Simulation summary

cubic tungstia, (110)-plane biaxial strain: -0.8%; PBE+rVV10L (remark: without LO-TO splitting); highest optical phonon frequency at Γ: 601 cm⁻¹